- amorphous Ga2O3, Ga atom (bonded to 4 O; 3.07 Å from the defect) at an O vacancy (charge +2; the missing O was bonded to 3 Ga; nearest metals Ga at 2.3 Å, Ga at 2.3 Å, Ga at 2.5 Å, Ga at 3.1 Å and Ga at 3.1 Å): HSE06 on r²SCAN geometries (remark: such values missed their lab check; a learned potential made the glass) quadrupole interaction constant C_Q of the ⁷¹Ga nucleus -28.5 MHz
- a-InGaZnO4 obtained at a quenching rate of 270 K ps⁻¹, Ga atom (bonded to 4 O; 2.90 Å from the defect) at an O vacancy with one H 2.7 Å away (charge -1; as H on metal; the missing O was bonded to 1 In, 1 Ga and 1 Zn; the metals nearest to the vacant site are In at 1.3 Å, Ga at 1.6 Å, Zn at 2.7 Å, In at 3.1 Å and Ga at 3.4 Å): HSE06 on r²SCAN geometries (remark: such values missed their lab check; a learned potential made the glass; metals trap two of the electrons, and in HSE06 such forms are almost never as stable as charge +1; the sign means little, as η is near 1) quadrupole interaction constant C_Q of the ⁷¹Ga nucleus -20.5 MHz
- In-Ga-Zn oxide (amorphous, 1:4:1 metal atomic ratio), Ga atom (bonded to 5 O; 3.30 Å from the defect) at interstitial H (charge -1; as a hydroxyl; nearest metals Ga at 2.4 Å, In at 2.7 Å, Ga at 3.0 Å, Ga at 3.3 Å and Ga at 3.4 Å): HSE06 on r²SCAN geometries (remark: such values missed their lab check; a learned potential made the glass; metals trap two of the electrons, and in HSE06 such forms are almost never as stable as charge +1; includes a lasting rearrangement of the glass) quadrupole interaction constant C_Q of the ⁷¹Ga nucleus -15.4 MHz
- non-crystalline In-Ga oxide of metal composition In:Ga = 1:5, Ga atom (bonded to 4 O at 1.85 to 1.89 Å) (the 3rd highest in coupling of 3 such), melt-quench model no. 7, without defects: LAK on r²SCAN geometries (remark: such values missed their lab check; a learned potential made the glass) quadrupole interaction constant C_Q of the ⁷¹Ga nucleus 9.7 MHz
- In-Ga-Zn oxide (amorphous, 10:1:1 metal atomic ratio), Ga atom (neighbours O at 1.80, 1.82, 1.84 and 1.94 Å; nearest metal In at 3.01 Å; 2.23 Å from the defect) at an O vacancy (charge +2; the missing O was bonded to 3 In and 1 Ga; nearest metals Ga at 2.2 Å, In at 2.3 Å, In at 2.8 Å and Ga at 3.9 Å): LAK on r²SCAN geometries (remark: such values missed their lab check; a learned potential made the glass; includes a lasting rearrangement of the glass) quadrupole interaction constant C_Q of the ⁷¹Ga nucleus 26.0 MHz, quadrupolar asymmetry parameter ηQ 0.54
- non-crystalline Ga-Zn oxide of metal composition Ga:Zn = 5:1, Ga atom (bonded to 4 O and 1 H; to 4 O without the defect; 2.05 Å from the defect) at interstitial H (charge -1; as H on metal; nearest metals Ga at 1.6 Å, Ga at 2.1 Å, Ga at 2.5 Å, Ga at 3.0 Å and Ga at 3.7 Å): r²SCAN (remark: such values missed their lab check; a learned potential made the glass; usually not the lowest form at this charge; includes a lasting rearrangement of the glass; the sign means little, as η is near 1) quadrupole interaction constant C_Q of the ⁷¹Ga nucleus 13.5 MHz, quadrupolar asymmetry parameter ηQ 0.99
- In-Ga-Zn oxide (amorphous, 1:3:6 metal atomic ratio), Ga atom (bonded to 4 O; 2.17 Å from the defect) at an O vacancy (charge +2; the missing O was bonded to 1 Ga and 3 Zn; nearest metals Zn at 2.0 Å, Zn at 2.0 Å, Ga at 2.2 Å, Zn at 2.8 Å and Ga at 3.0 Å): HSE06 on r²SCAN geometries (remark: such values missed their lab check; a learned potential made the glass; includes a lasting rearrangement of the glass) quadrupole interaction constant C_Q of the ⁷¹Ga nucleus -29.9 MHz
- non-crystalline Ga-Zn oxide of metal composition Ga:Zn = 2:1, Ga atom (bonded to 4 O; 3.27 Å from the defect) at interstitial H (charge -1; as H on metal; nearest metals Ga at 1.6 Å, Zn at 2.5 Å, Zn at 3.0 Å, Zn at 3.1 Å and Zn at 3.2 Å): HSE06 on r²SCAN geometries (remark: such values missed their lab check; a learned potential made the glass; usually not the lowest form at this charge) quadrupole interaction constant C_Q of the ⁷¹Ga nucleus 11.1 MHz